Computed values

LDA predicts that monoclinic ScAlTaNbO8 in Cm (remark: doubtful: it includes the strain energy of another functional's geometry) has a mixing enthalpy with respect to Cm Al2TaNbO8 and Cm Sc2TaNbO8 of 26.04 meV per atom.